Computed values

Crystal; System; Theory; Remark; Mixing energy relative to isostructural Ti2Te2P and Zr2Te2P sheets [meV atom⁻¹]
Zr3TiTe4P2; 2D slab; LDA; doubtful: it includes the strain energy of another functional's geometry; 13.54
ZrTiTe2P; 2D slab; LDA; doubtful: it includes the strain energy of another functional's geometry; 27.79